First-principles data

crystal, system, theory, remark, result
amorphous SiO2 film surface with an areal OH density of 4.1/nm², "reaction O-H* + Ru(EtCp)2 → O-Ru(EtCp)* + EtCpH (Ru(EtCp)2 = bis(ethylcyclopentadienyl)ruthenium) at a full inhibitor layer of (tert-butyl)(dimethylamino)dimethylsilane (bound by SiMe2(tBu)(NMe2) + H* → SiC6H15* + C2H7N; 2.1 per nm²), 1.45 nm² cell, gas at 10 Pa", transition-state theory on optB88-vdW//r²SCAN+rVV10, not checked against measurements; an unconfirmed saddle; one patch of a glass that a learned potential made; the slab has a lower form; with estimated vibrations, Arrhenius activation energy of the reaction from the adsorbed state (250 °C) 2.28 eV; log10 of the rate constant of the reaction from the adsorbed state in s⁻¹ (250 °C) -10.9; log10 of the reverse rate constant in s⁻¹ (250 °C) 12.9; log10 of the reaction probability per collision (250 °C) -19.3
amorphous HfO2 with 6.7 OH per nm², "reaction O-H* + HfCl4 → O-HfCl3* + HCl at a full inhibitor layer of butyltrihydroxysilane (bound by Si(nBu)(OH)3 + OH* → SiC4H11O3* + H2O; 4.2 per nm²), 1.19 nm² cell, gas at 10 Pa", transition-state theory on optB88-vdW//r²SCAN+rVV10, not checked against measurements; an unconfirmed saddle; one patch of a glass that a learned potential made; other bonds change too; the reference layer relaxed to a lower form; with estimated vibrations, "log10 of the net rate per site in s⁻¹, ignoring competing reactions (150 °C) -8.1; log10 of the net rate per site in s⁻¹, ignoring competing reactions (250 °C) -6.8; log10 of the net rate per site in s⁻¹, ignoring competing reactions (350 °C) -5.9"
bare Ru(0001), "reaction Hf(MeCp)2Me2 → C14H19Hf* + H* (by C-H scission; Hf(MeCp)2Me2 = dimethylbis(methylcyclopentadienyl)hafnium) at a full inhibitor layer of butanethiol (bound by BuSH → C4H9S* + ½ H2; 5.7 per nm²), 1.57 nm² cell", rev-vdW-DF2//r²SCAN+rVV10, "not checked against measurements; from a constrained structure, not a true saddle", "transition-state energy (relative to the separated reactants) 5.71 eV; activation barrier (from the adsorbed state) 6.22 eV; shift of the transition-state energy by the inhibitor (inhibited less uninhibited surface, each at its best site) 7.81 eV"
pristine Cu(111), "reaction CoCp(CO)2 → Co(C5H5)(CO)* + CO* (CoCp(CO)2 = dicarbonyl(cyclopentadienyl)cobalt) at a full inhibitor layer of acetic acid (bound by AcOH → C2H3O2* + ½ H2; 6.7 per nm²), less one molecule per cell,, 1.48 nm² cell", r²SCAN+rVV10, "not checked against measurements; the inhibitors move aside, over an unknown barrier", "transition-state energy (relative to the separated reactants) 0.93 eV; activation barrier (from the adsorbed state) 1.63 eV; shift of the transition-state energy by the inhibitor (inhibited less uninhibited surface, each at its best site) 2.01 eV; reaction energy (from the separated reactants to the adsorbed products) 0.76 eV"
Si(100)-(2×1) with one Si–OH and one Si–H per dimer and all Si–OH sites along the same edge of the row, "reaction O-H* + Ru(dmbd)(CO)3 → O-Ru(CO)3(dmbd·H)* (Ru(dmbd)(CO)3 = tricarbonyl(2,3-dimethylbutadiene)ruthenium), 1.18 nm² cell, gas at 10 Pa", transition-state theory on rev-vdW-DF2//r²SCAN+rVV10, this method missed its lab check on sticking probabilities; the saddle may be that of another motion, "Arrhenius activation energy of the reaction from the adsorbed state (250 °C) 1.32 eV; log10 of the rate constant of the reaction from the adsorbed state in s⁻¹ (250 °C) -0.2; log10 of the reverse rate constant in s⁻¹ (250 °C) 4.2; log10 of the forward rate per site in s⁻¹, ignoring the reverse reaction (250 °C) -9.2"
clean (100)-oriented TiN surface, "reaction [C4H9S]* + AlHMe2 → Me* + [C4H9S]AlHMe (AlHMe2 = hydridodimethylaluminium) at a full inhibitor layer of butanethiol (bound by BuSH → C4H9S* + ½ H2; 5.6 per nm²), 1.78 nm² cell", optB88-vdW//r²SCAN+rVV10, not checked against measurements; in the adsorbed product the ligand only bridges to the surface; other bonds change too; the reference layer relaxed to a lower form, reaction energy (from the separated reactants to the adsorbed products) 0.22 eV
bare Ir(111), "reaction MoF6 → MoF5* + F*, 1.02 nm² cell", RPBE//r²SCAN+rVV10, r2SCAN+rVV10 missed its lab check on barriers; a higher saddle may lie on the way; the adsorbed molecule has a nearly broken bond; the saddle may be that of another motion, activation barrier (from the adsorbed state) 0.17 eV
amorphous Al2O3 film surface with an areal OH density of 7.2/nm², "MoCl5 adsorbed on a full inhibitor layer of pinacolborane (bound by HBpin + H* → BC6H12O2* + H2; 2.7 per nm²), less one molecule per cell,, 1.11 nm² cell, gas at 10 Pa", transition-state theory on optB88-vdW//r²SCAN+rVV10, not checked against measurements; one patch of a glass that a learned potential made; the slab has a lower form; with estimated vibrations, "log10 of the equilibrium fractional coverage by the intact molecule, ignoring reactions (400 °C) -4.8"
hydroxylated wz-ZnO(0001) slab with a bridging OH surface density of 5.6 nm⁻², "reaction SiMe3(NMe2) → SiMe3* + NMe2* (SiMe3(NMe2) = (dimethylamino)trimethylsilane), 1.08 nm² cell", HSE06-D3(BJ)//r²SCAN+rVV10, r2SCAN+rVV10 missed its lab check on barriers; a lower path may exist; an unconfirmed saddle; includes a rearrangement of the surface; the polar slab has an unscreened field; the saddle may be that of another motion, activation barrier (from the adsorbed state) 0.64 eV
pristine Rh(111), "MoCl5 adsorbed on a full inhibitor layer of aniline (bound by aniline → C6H6N* + ½ H2; 3.0 per nm²), less one molecule per cell,, 0.99 nm² cell", transition-state theory on rev-vdW-DF2//r²SCAN+rVV10, not checked against measurements; its electronic state is in doubt; r2SCAN+rVV10's magnetism here may be an artefact; with estimated vibrations, Arrhenius activation energy of molecular desorption (400 °C) 2.41 eV; log10 of the rate constant of molecular desorption in s⁻¹ (250 °C) -4.9; log10 of the rate constant of molecular desorption in s⁻¹ (400 °C) 0.3; log10 of the rate constant of molecular desorption in s⁻¹ (550 °C) 3.6
bare Mo(110), "reaction C9H13O3Si* + H2 → SiPh(OMe)3 + H* at a full inhibitor layer of trimethoxy(phenyl)silane (bound by SiPh(OMe)3 → SiC9H13O3* + ½ H2; 1.3 per nm²), 1.54 nm² cell", rev-vdW-DF2//r²SCAN+rVV10, r2SCAN+rVV10 missed its lab check on layers' densities and losses; a barrierless path may exist, activation barrier (from the adsorbed state) 0.34 eV; transition-state energy (relative to the separated reactants) 0.08 eV; largest barrier from a minimum on the path itself 1.44 eV
pristine W(110), "reaction [C3H5O]* + MoCl5 → Cl* + [C3H5O]MoCl4 at a full inhibitor layer of acetone (bound by acetone → C3H5O* + ½ H2; 4.7 per nm²), 1.48 nm² cell, gas at 10 Pa", transition-state theory on optB88-vdW//r²SCAN+rVV10, "not checked against measurements; each molecule is taken to wait as the bound ion; from a constrained structure, not a true saddle; the top may be a constrained point on the way into the layer; with estimated vibrations", log10 of the reverse rate constant in s⁻¹ (400 °C) 3.7; log10 of the reaction probability per collision (400 °C) -3.5
bare WC(0001) with an outermost W layer, "MoO2Cl2 adsorbed, 0.88 nm² cell", r²SCAN+rVV10, "not checked against measurements; a bond of the adsorbed molecule is much longer than in the gas; a lower, reacted state exists; a structure isn't fully relaxed", molecular adsorption energy (negative if bound) -4.42 eV
"bare Ru(0001) versus hydroxylated monoclinic HfO2(-111), with 2.3 terminal OH and 2.3 bridging OH per nm²", "initial uptake of tricarbonyl(trimethylenemethane)ruthenium with no inhibitor, precursor at 10 Pa", transition-state theory on optB88-vdW//r²SCAN+rVV10 (no better than guessing on published processes), "r2SCAN+rVV10 missed its lab check on sticking probabilities; first steps on ideal surfaces, not a film's selectivity; the limits are for a further step that takes 1 s or no time; this approach missed its lab check on selectivity; uptake on Ru(0001) may be too high", lower limit of log10 of the uptake rate on Ru(0001) over that on crystalline HfO2 (150 °C) 4.4; lower limit of log10 of the uptake rate on Ru(0001) over that on crystalline HfO2 (250 °C) 4.7; lower limit of log10 of the uptake rate on Ru(0001) over that on crystalline HfO2 (350 °C) 5.0; upper limit of log10 of the uptake rate on Ru(0001) over that on crystalline HfO2 (150 °C) 11.0; upper limit of log10 of the uptake rate on Ru(0001) over that on crystalline HfO2 (250 °C) 10.5; upper limit of log10 of the uptake rate on Ru(0001) over that on crystalline HfO2 (350 °C) 9.6
β-Si3N4(0001) with 6.0 OH and 6.0 NH per nm², "bis(ethylbenzene)molybdenum adsorbed, 1.50 nm² cell", r²SCAN+rVV10, the slab has a lower form, shortest distance from the molecule's Mo to the surface's H 2.63 Å; net Bader charge of the adsorbed molecule 0.09 e
bare Co(0001), "reaction [C3H9O3Si]* + HfCl4 → Cl* + [C3H9O3Si]HfCl3* at a full inhibitor layer of trimethoxy(propyl)silane (bound by Si(nPr)(OMe)3 → SiC6H15O3* + ½ H2; 1.4 per nm²), less one molecule per cell,, 1.47 nm² cell", rev-vdW-DF2//r²SCAN+rVV10, "not checked against measurements; a higher saddle may lie on the way; from a constrained structure, not a true saddle", transition-state energy (relative to the separated reactants) -2.13 eV
rutile SnO2(110) with 4.7 nm⁻² terminal OH and 4.7 nm⁻² bridging OH, "reaction O-H* + HfCl4 → O-HfCl3* + HCl, 1.29 nm² cell", HSE06-D3(BJ)//r²SCAN+rVV10, r2SCAN+rVV10 missed its lab check on barriers; sensitive to the slab's thickness, activation barrier (from the adsorbed state) 0.86 eV; transition-state energy (relative to the separated reactants) -1.27 eV
pristine Pt(111), "MoCl5 adsorbed on a full inhibitor layer of pyridine (bound by pyridine → C5H4N* + ½ H2; 4.2 per nm²), less one molecule per cell,, 1.67 nm² cell", r²SCAN+rVV10, "the inhibitors move aside, over an unknown barrier", shortest distance from the molecule's Cl to the surface's Pt 2.35 Å; shortest distance from the molecule's Mo to the surface's Pt 2.51 Å; height of the precursor's Mo above the undisturbed layer's top heavy atom -1.8 Å; net Bader charge of the adsorbed molecule -0.87 e
"distorted cubic TaN(100), bare", "reaction butanal → C4H7O* + H* (by C-H scission, with the H going to the surface's N), 1.54 nm² cell", r²SCAN+rVV10, its electronic state is in doubt; the ideal slab's distortion is peculiar to this cell, H-N distance at the transition state (a bond that the reaction forms) 1.22 Å; C-H distance at the transition state (a bond that the reaction breaks) 1.48 Å; lower bound on the transition state's imaginary frequency 1084 cm-1
"amorphous MoO3 with 4.1 OH per nm² (a model of molybdenum's native oxide), carrying the product of Ru(PhEt)(Et-chd) → Ru(PhEt)* + Et-chd", "reaction Ru(PhEt)* + H2 → RuH(PhEt)* + H* (with that H on an atom that held the fragment), 1.46 nm² cell, gas at 10 Pa", transition-state theory on HSE06-D3(BJ)//r²SCAN+rVV10, "not checked against measurements; a lower path may exist; a structure isn't fully relaxed; from a constrained structure, not a true saddle; includes a rearrangement of the surface; its electronic state is in doubt; one patch of a glass that a learned potential made; the precursor's own reaction is doubtful; with estimated vibrations", log10 of the rate constant of the reaction from the adsorbed state in s⁻¹ (250 °C) 5.2
"(0001) surface of wurtzite CoO bearing 5.7 bridging OH groups per square nanometre, representing cobalt native oxide", "tricarbonyl(trimethylenemethane)ruthenium adsorbed on a full inhibitor layer of ethanol (bound by EtOH + OH* → C2H5O* + H2O; 5.7 per nm²), less one molecule per cell,, 1.40 nm² cell, gas at 10 Pa", transition-state theory on rev-vdW-DF2//r²SCAN+rVV10, not checked against measurements; this method nearly closes the oxide's gap; with estimated vibrations, "log10 of the equilibrium fractional coverage by the intact molecule, ignoring reactions (250 °C) -11.6"